| Compound | Space group | System | Functional | Remark | Result |
|---|---|---|---|---|---|
| T-phase (P42/nmc) ZrO₂ (110) film with 8 layers of metal ions and vacuum on both sides | - | indexed on a 3.6 × 3.6 × 5.2 Å cell, in-plane lattice relaxed, with areas as cut, bare | PBEsol on r2SCAN+rVV10 geometries | not checked against measurements | surface energy (mean of both faces) 1.6 J/m2; energy relative to the bulk monoclinic (P21/c) phase 409.7 meV per cation; energy of the crystal that it was cut from relative to the bulk monoclinic (P21/c) phase 78.7 meV per cation; magnitude of the difference between its faces' vacuum levels 0.01 eV |
| Si(100)-(2×1), with one Cl on each dimer atom | - | C atom (bonded to H and 2 N) of intact adsorbed imidazole, coverage 0.85 per nm² | PBEsol ΔSCF on r2SCAN+rVV10 geometries | a bond of the surface opens; less sure, as electrons probably drifted into a level that the hole pulls down | core-level C 1s binding energy (from the vacuum level of the adsorbate-free surface, calibrated to one measured line) 292.60 eV |
| 5-cation-layer free-standing R3 HfO₂(111) slab | - | indexed on a 5.1 × 5.1 × 5.1 Å cell, with 1 × (F⁻ added on the positive face and O replaced by F on the negative face) per 44 Å² cell | r2SCAN on r2SCAN+rVV10 geometries | not checked against measurements; it may have no barrier to the lower form; rough, as the bare film leaves this phase; only metastable | energy change from the bare film (per pair of charges put on the faces, taking up HF and giving off H2O, negative if favorable) -2.431 eV |
| zinc-blende GeSi | F-43m | Zr on Ge's site, ordered model, neutral, Zr relaxed off the site | PBEsol (partly with r2SCAN force constants) + T-matrix and Boltzmann transport | the same calculation in r2SCAN missed its lab check; from a small supercell, whose images affect the defect strongly; the real, disordered material conducts heat much less well | lattice thermal conductivity at 300 K (1e17 defects/cm³) 108 W/(m K); lattice thermal conductivity at 300 K (1e18 defects/cm³) 104 W/(m K); lattice thermal conductivity at 300 K (1e19 defects/cm³) 81.1 W/(m K); lattice thermal conductivity at 300 K (1e20 defects/cm³) 38.6 W/(m K); lattice thermal conductivity at 300 K (1e21 defects/cm³) 13.6 W/(m K) |
| gaseous Mo(NtBu)2Me | - | name: bis(tert-butylimido)(methyl)molybdenum | binary-encounter-Bethe (BEB) theory on Hartree-Fock orbitals with an ωB97M-V threshold | not checked against measurements; Hartree-Fock's electronic state may differ from DFT's | total electron-impact ionization cross section at 50 eV 30.2 Å²; total electron-impact ionization cross section at 70 eV 32.2 Å²; total electron-impact ionization cross section at 100 eV 31.5 Å²; total electron-impact ionization cross section at 200 eV 25.2 Å²; total electron-impact ionization cross section at 500 eV 14.8 Å²; total electron-impact ionization cross section at 1000 eV 8.99 Å² |
| amorphous Al2O3 with 7.2 OH per nm² | - | surface Al atom (bonded to 4 O, and to F of the adsorbate; 1.5 Å below the adsorbate-free surface's top heavy atom) beside reacted ClF3 (split into ClFO (with O from the slab, with no bond to the surface) and 2 × F (on Al)), coverage 0.90 per nm² | HSE06 ΔSCF on r2SCAN+rVV10 geometries | its lab check passed, but had no case like this; one small patch, and a learned potential made the glass; the surface is metastable, as it has a lower form; its calibration, in a metal, may not carry over; other products may be lower | core-level Al 2p3/2 binding energy (from the vacuum level of the adsorbate-free surface, calibrated to one measured line) 79.87 eV |
| amorphous In-Ga mixed oxide with a molar In-to-Ga ratio of 2:1 | - | Ga atom (bonded to 5 O at 1.87 to 2.32 Å), defect-free, quenched sample 2 | r2SCAN with semicore states | such values missed their lab check; a learned potential made the glass | quadrupole coupling C_Q of ⁷¹Ga 24.3 MHz |
| amorphous SiO2 with 4.1 OH per nm² | - | C atom (in a molecule with no bond to the surface; bonded to 2 H, C and Ru; one of 2 alike) of intact adsorbed (2,4-dimethylpentadienyl)(ethylcyclopentadienyl)ruthenium, coverage 0.69 per nm² | PBEsol ΔSCF on r2SCAN+rVV10 geometries | not checked against measurements; one small patch, and a learned potential made the glass; the surface is metastable, as it has a lower form | core-level C 1s binding-energy shift (relative to C bonded to 2 H, C and Ru in gaseous Ru(EtCp)(dmpd)) 0.16 eV |